Computed values

r²SCAN predicts that CaNb2S6 in P-1 has a density of 3.52 g/cc, a formation energy with respect to competing phases of 73 meV per atom, a cohesive energy Ec of 4.93 eV/atom and an electronic DOS g(EF) of 0.20 per eV per atom.
the RPA on formation and cohesion (on r2SCAN's orbitals) predicts that Sc2FeRh4AlB2 in P4/mbm has a formation energy E_f at the RPA level of -0.87 eV/atom and a cohesive energy E_coh from ACFDT-RPA of 5.78 eV/atom.